Calculated properties

We ran RPBE on a single Mo adatom on one layer of pseudomorphic Ir on Cu(111) (remark: not checked against measurements; the added element's arrangement is assumed) and found that its minimum activation energy for surface diffusion by hopping is 0.512 eV.